initially bare a-HfO$_{2}$ with 15.1 HF adsorbed per nm², surface area of 1.20 nm² per cell by r²SCAN+rVV10 (remark: a rebuilt layer, which a real surface needn't reach; one patch of a glass that a learned potential made) => mean net Bader charge before modification, lifted surface O atoms bonded to 2 added H atoms -1.33 e, ⟨q$_{Bader}$⟩ after modification, lifted surface O bonded to 2 added H -1.23 e, mean interatomic distance r(O–Hf) in the unmodified structure for back bonds that remain intact when surface O binds 2 added H and is lifted 2.258 Å, average post-modification O–Hf bond distance over the unbroken backbonds of lifted surface O coordinated to 2 added H 2.182 Å
F-bearing a-SiO$_{2}$ + 2.8 HF(ads)/nm² in a rearranged geometry, surface area of 1.45 nm² per cell by r²SCAN+rVV10 (remark: a rebuilt layer, which a real surface needn't reach; one patch of a glass that a learned potential made) => initial mean Bader charge of surface O later bonded to 1 added H -1.68 e, mean Bader charge of surface O bonded to 1 added H, after modification -1.48 e, initial mean bond distance to back-bonded Si neighbours, intact bonds, for surface O that takes up 1 added H 1.619 Å, post-modification average O–Si back-bond distance (unbroken bonds) at surface O sites with 1 added H 1.599 Å